Calculated properties

According to r2SCAN, an O vacancy (charge +1; the missing O was bonded to 2 Ga and 2 Zn; nearest metals Ga at 1.6 Å, Zn at 1.9 Å, Zn at 2.4 Å, Ga at 2.4 Å and Zn at 3.5 Å) in amorphous InGaZnO4 (remark: not checked against measurements; a learned potential made the glass; this form is never the stable one in HSE06) has a standard deviation of the whole ESR pattern from In, Ga and H hyperfine splittings of 44.0 mT, a standard deviation of the whole ESR pattern from In, Ga and H hyperfine splittings (without the nucleus that adds most) of 3.9 mT and a participation ratio of the spin (as a share of a cell of about 170 atoms) of 0.051.